First-principles data

HSE gives TaRuOsAl in F-43m, no. 216 a calculated direct band gap of 1.05 eV, a calculated SOC-corrected band gap of 0.35 eV and a calculated direct band gap with SOC of 1.00 eV.

HSE gives Tl3Ni2PaO6 in C2/m a calculated direct band gap of 1.49 eV and a calculated SOC-corrected band gap of 1.12 eV.